LDA predicts that a bilayer of GaSe-type In2SeTe (Se-In-In-Te from the bottom) on GaSe-type In2SeTe (Te-In-In-Se from the bottom) midway between AbbA BccB and AbbA CaaC stacking (sites lettered from the bottom, anions in capitals) (remark: not checked against measurements) has a sliding energy measured from the AbbA BccB registry of 29.51 meV per unit cell and a vertical separation between the closest atomic planes of neighboring layers of 2.956 Å. HSE06-D3(BJ) on r2SCAN+rVV10 geometries predicts that an eclipsed parallel GaSe bilayer (AbbA AbbA stacking) (biaxial strain ε = +2%, site order: bottom to top, uppercase = anion) (remark: not checked against measurements; sensitive to the layer spacing, which this method didn't relax) has a sliding energy measured from the AbbA BccB registry of 113.45 meV per unit cell.